DFT results

Compound & System & Theory & Remark & Piezoelectric constant d33 [pm/V] & Piezoelectric constant d31 [pm/V] & Piezoelectric constant d32 [pm/V] & Piezoelectric constant d15 [pm/V] & Piezoelectric constant d24 [pm/V] & Piezoelectric constant d33,f of a clamped film (along c) [pm/V] \\
\hline
polar orthorhombic (Pca21) Hf0.5Zr0.5O2 with Zn on 3.12% of the cation sites and compensating vacancies on 1.56% of the O sites & stress-free, one quasi-random Zr16Hf15ZnO63 cell, single domain, axis 1 the long one and 3 along the polarization as counted from fluorite & PBEsol & not checked against measurements & -1.9 & -2.5 & -2.8 & -2.6 & 8.8 & -3.55 \\